Simulation summary

4H polytype of SiC (P6₃mc) with aluminum substituted for 6.25% of its carbon atoms (3.0×10²¹ dopants per cm³), r2SCAN cell dimensions of the dopant-free crystal, periodic neutral dopants, h site 4-fold coordinated by Si, local point group 3m, spin-orbit effects excluded by LAK on r2SCAN geometries (remark: not checked against measurements; another form is close in energy, and other methods may prefer it) => calculated mean energy of the second-lowest majority-spin impurity band in the gap (above the valence band edge) 1.44 eV, calculated bottom of the second-lowest majority-spin impurity band in the gap (above the valence band edge) 1.02 eV, calculated top of the second-lowest majority-spin impurity band in the gap (above the valence band edge) 2.80 eV, filling of the second-lowest majority-spin impurity band in the gap 97 %, share on Al of the second-lowest majority-spin impurity band in the gap 23 %, share on Al's neighbors of the second-lowest majority-spin impurity band in the gap 33 %